SevenNet-0 (machine-learned potential) gives Se substituting for P (9-fold site) in YbRh6P4 [P3] (1 in 12) (remark: doubtful) an energy of substitution of 2.0 eV.